First-principles data

r²SCAN predicts that TiCu5Au4 (C2/m) (remark: doubtful) has an energy of mixing from TiAu9 and TiCu9 in the C2/m structure of -53.58 meV/atom.